Formula & Space group & Case & Functional & Remark & Highest zone-center phonon frequency [cm-1] \\
\hline
tetragonal ScRh$_2$NiB & P4/mmm & (110) in-plane biaxial strain of +1.5% & hybrid DFT (HSE06) & without LO-TO splitting & 554 \\